Calculated properties

a mean-field microkinetic model on RPBE//rev-vdW-DF2 (worse than guessing on published processes) gives Ru deposition on an Ru(0001) substrate by thermal ALD with sequential exposures to Ru(MeNC(Me)NMe)2(CO)2 and O3 (doses: 10 Pa for 2 s then 100 Pa for 10 s, with 5 s purges, Me-amd: N,N'-dimethylacetamidinate) (remark: this model missed its lab check; the model has no sink for the precursor's carbon, so any that stays limits growth; no growth of Ru, with solid RuO2 favoured; that may be false, as this functional puts deposition too far uphill) a net number of Ru atoms deposited per unit area per cycle at 100 °C of 0.00 atoms/nm², a net number of Ru atoms deposited per unit area per cycle at 200 °C of 0.00 atoms/nm² and a net number of Ru atoms deposited per unit area per cycle at 300 °C of 0.00 atoms/nm².